First-principles data

Y3Rh3InSn2 (#38) by r2SCAN -> absorption cross section per unit volume of a small sphere in water from 400 to 700 nm 15 μm²/μm³, absorption cross section per unit volume of a small sphere in water from 700 to 1350 nm 6.9 μm²/μm³
MgZr2In3 (Cmmm) by r2SCAN -> absorption cross section per unit volume of a small sphere in water from 400 to 700 nm 12 μm²/μm³, absorption cross section per unit volume of a small sphere in water from 700 to 1350 nm 5.6 μm²/μm³
SrAg4As2 (P42/mnm) by r2SCAN -> absorption cross section per unit volume of a small sphere in water from 400 to 700 nm 14 μm²/μm³, absorption cross section per unit volume of a small sphere in water from 700 to 1350 nm 4.4 μm²/μm³
ruthenium monosilicide (RuSi) (#71) by r2SCAN -> absorption cross section per unit volume of a small sphere in water from 400 to 700 nm 10 μm²/μm³, absorption cross section per unit volume of a small sphere in water from 700 to 1350 nm 8.3 μm²/μm³